Computed values

Formula & Case & Theory & Remark & Result \\
\hline
amorphous TiO₂ film surface with an areal OH density of 4.1/nm² & reaction Ru(acac)2(CO)2 → Ru(acac)(CO)2* + acac* (Ru(acac)2(CO)2 = bis(acetylacetonato)dicarbonylruthenium), at a gas pressure of 10 Pa, in a 1.46 nm² simulation cell & transition-state theory on r2SCAN+rVV10 & this method missed its lab check on sticking probabilities; a lower, reacted state exists; one patch of a glass that a learned potential made; the saddle may be that of another motion & Arrhenius activation energy of the surface reaction starting from the adsorbed state at 250 °C 0.62 eV; log10 of the prefactor of the reaction from the adsorbed state in s⁻¹ at 250 °C 13.2; base-10 logarithm of the unimolecular rate constant from the adsorbed state in s⁻¹ at 250 °C 7.3; log10 of the reverse rate constant in s⁻¹ at 250 °C 10.5; log10 of the forward rate per site in s⁻¹ at 250 °C, ignoring the reverse reaction 2.6 \\
clean Cu(111) surface & bis(hexafluoroacetylacetonato)copper adsorbed on a full inhibitor layer of aniline (bound by aniline → C6H6N* + ½ H2; 5.4 per nm²), at a gas pressure of 10 Pa, in a 1.48 nm² simulation cell & transition-state theory on r2SCAN+rVV10 & not checked against measurements; crowded by its periodic images; with estimated vibrations & base-10 logarithm of the equilibrium fractional coverage of the intact adsorbate at 250 °C, without reactions -5.9 \\